Simulation summary

Task: estimate the r²SCAN result for a P-on-N substitution (4-fold site) in Nb₄N₅ in I4/m, No. 87 (20% P-doped).
Answer: density of states within about 0.4 eV of the Fermi level 0.431 states/eV per atom

Task: estimate the GGA-PBEsol result for an Os-on-Fe substitution (next to 12 Fe and 2 Si) in Fe₂Si in P4/mmm, No. 123 (substituted fraction x = 1/16).
Answer: density of states within about 0.4 eV of the Fermi level 0.758 states/eV per atom, spin polarisation near the Fermi level 14.56 % and largest spin moment on one atom 2.552 μB

Q: What does r²SCAN give for Zr₂ZnN in R-3m, No. 166?
A: The density of states within about 0.4 eV of the Fermi level is 0.438 states/eV per atom.

Task: estimate the HSE12s result for Zr4Ni7Ge6 in Im-3m.
Answer: density of states within about 0.4 eV of the Fermi level 0.617 states/eV per atom

Q: What does r²SCAN-L give for a Cu-on-Au substitution in CoAuSn₂ in P-3m1, No. 164 (25% Cu-doped)?
A: The density of states within about 0.4 eV of the Fermi level is 0.614 states/eV per atom.

Q: What does rVV10 give for a neutral missing Se atom (site 1 of 3) in NbW₃S₂Se₆ in Imm2, No. 44 (24-atom host supercell)?
A: The density of states within about 0.4 eV of the Fermi level is 0.243 states/eV per atom.

Task: estimate the BEEF-vdW result for a vanadium-on-Nb substitution (12-fold site) in Nb₅As₄ in I4/m, No. 87 (substituted fraction x = 1/15).
Answer: density of states within about 0.4 eV of the Fermi level 0.456 states/eV per atom

Task: estimate the GGA-PBEsol result for a Te-on-Se substitution (site 1 of 3) in MgZr₄Se₈ in C2/m, No. 12 (substituted fraction x = 1/16).
Answer: density of states within about 0.4 eV of the Fermi level 0.376 states/eV per atom

Task: estimate the HSE result for a Cl-on-O substitution (3-fold site) in CaPt₂AuO₆ in C2/m, No. 12 (substituted fraction x = 1/18) (remark: doubtful: the average over energy may be far from the value at the Fermi level itself, and can even change the other way).
Answer: density of states within about 0.4 eV of the Fermi level 0.116 states/eV per atom

Q: What does r²SCAN+D3(BJ)-ATM give for Zr6RhAs2 in P31m?
A: The density of states within about 0.4 eV of the Fermi level is 0.759 states/eV per atom.

Q: What does HSEsol give for rhombohedral Bi (remark: doubtful)?
A: The density of states within about 0.4 eV of the Fermi level is 0.113 states/eV per atom.

Q: What does r²SCAN give for YCuAl in P-62m, No. 189?
A: The density of states within about 0.4 eV of the Fermi level is 0.492 states/eV per atom.

Q: What does HSE give for Ba₂Zn₄InGe₃ in P-4m2, No. 115?
A: The density of states within about 0.4 eV of the Fermi level is 0.232 states/eV per atom.

Q: What does GGA-PBEsol give for a neutral missing Co atom in CeCo₂P₂ in I4/mmm, No. 139 (25-atom host supercell)?
A: The density of states within about 0.4 eV of the Fermi level is 1.331 states/eV per atom, the spin polarisation near the Fermi level is -4.95 %, the net spin moment of the cell is 4.593 μB and the largest spin moment on one atom is 0.713 μB.

Task: estimate the r²SCAN result for a vanadium-on-La substitution in La₂BiO₂ in I4/mmm, No. 139 (substituted fraction x = 1/10).
Answer: density of states within about 0.4 eV of the Fermi level 0.193 states/eV per atom, spin polarisation near the Fermi level 15.73 %, net spin moment of the cell 2.038 μB and largest spin moment on one atom 1.602 μB

Task: estimate the r²SCAN result for a neutral La interstitial in La13Zn2 in P-1 (30-atom cell).
Answer: density of states within about 0.4 eV of the Fermi level 1.247 states/eV per atom

Task: estimate the HSE result for a neutral missing Ba atom (4-fold site) in Ba₃Ga₂ in P4/mbm, No. 127 (30-atom host supercell).
Answer: density of states within about 0.4 eV of the Fermi level 0.949 states/eV per atom

Task: estimate the HSE result for Ru₇B₃ in P6₃mc, No. 186.
Answer: density of states within about 0.4 eV of the Fermi level 0.576 states/eV per atom

Task: estimate the SCAN result for a neutral missing Hf atom (site 2 of 4) in Hf₄SSe₅Te₂ in P3m1, No. 156 (36-atom host supercell).
Answer: density of states within about 0.4 eV of the Fermi level 0.118 states/eV per atom

Task: estimate the GGA-PBEsol result for a Sc-on-Hf substitution (site 2 of 2) in Hf₃Ta₄C₇ in P-1, No. 2 (substituted fraction x = 1/6).
Answer: density of states within about 0.4 eV of the Fermi level 0.263 states/eV per atom

Task: estimate the GGA-PBEsol result for La₄SbP₂Se in P2/m, No. 10.
Answer: density of states within about 0.4 eV of the Fermi level 0.314 states/eV per atom

Task: estimate the r²SCAN+rVV10 result for a neutral W-on-Mn antisite (site 1 of 4) in W3MoMn8 in P3m1 (36-atom cell).
Answer: density of states within about 0.4 eV of the Fermi level 1.187 states/eV per atom

Task: estimate the r²SCAN+SOC result for neutral Hf on the Sc site in ScHf₂ZrN₄ in P2/m, No. 10 (32-atom host supercell).
Answer: density of states within about 0.4 eV of the Fermi level 0.284 states/eV per atom

Q: What does DFT-LDA give for neutral Sn on the Ca site in CaLaInSn in F-43m, No. 216 (32-atom host supercell)?
A: The density of states within about 0.4 eV of the Fermi level is 0.654 states/eV per atom.

Task: estimate the r²SCAN+D3(BJ) result for a neutral Ti vacancy in TiRuRhZn in P4mm (32-atom cell).
Answer: density of states within about 0.4 eV of the Fermi level 0.630 states/eV per atom

Task: estimate the HSE result for a P-on-Al substitution in CuAl₂O₄ in I4₁/amd, No. 141 (substituted fraction x = 1/8).
Answer: density of states within about 0.4 eV of the Fermi level 0.125 states/eV per atom, spin polarisation near the Fermi level -100 %, net spin moment of the cell 2 μB and largest spin moment on one atom 0.479 μB

Q: What does r²SCAN give for a neutral N vacancy (site 3 of 6) in ZrTi4NbN6 in P3m1 (48-atom cell) (remark: doubtful: the cells may differ in a second way, such as a distortion that only some of them made, so their differences needn't come from the stated change)?
A: The density of states within about 0.4 eV of the Fermi level is 0.398 states/eV per atom.

Q: What does r²SCAN+D3(BJ) give for a neutral missing Nb atom (next to 3 S and 3 Se) in Nb₂Sn₂S₇Se in P3m1, No. 156 (36-atom host supercell)?
A: The density of states within about 0.4 eV of the Fermi level is 0.257 states/eV per atom.

Q: What does MS-PBEl give for Fe₅NiAl₆ in Cmmm, No. 65?
A: The density of states within about 0.4 eV of the Fermi level is 0.603 states/eV per atom, the spin polarisation near the Fermi level is -46.63 % and the largest spin moment on one atom is 1.052 μB.

Q: What does AM05 give for neutral Ta on the vanadium site in TaVW₄ in P4/mmm, No. 123 (24-atom host supercell)?
A: The density of states within about 0.4 eV of the Fermi level is 0.471 states/eV per atom.

Task: estimate the r²SCAN result for LaIr₂Al₃ in P6/mmm, No. 191.
Answer: density of states within about 0.4 eV of the Fermi level 0.534 states/eV per atom

Task: estimate the GGA-PBEsol result for O substituting for N in TiZrCN in R3m (1 in 7).
Answer: density of states within about 0.4 eV of the Fermi level 0.299 states/eV per atom